{"compound": "alpha-iron", "measured": "shear modulus 82 GPa (α bcc), Young's modulus 210 GPa (welded), C11 233 GPa (single crystal, 293 K)", "method": "DFT (r2SCAN)", "density of states within about 0.2 eV of the Fermi energy [states/eV per atom]": 0.754, "Fermi velocity averaged over the Fermi surface [10⁵ m/s]": 4.436, "spin polarization near EF [%]": -67.43, "Voigt–Reuss–Hill shear modulus [GPa]": 64.84, "Hill-averaged Young's modulus [GPa]": 173.9, "C11 [GPa]": 229.1}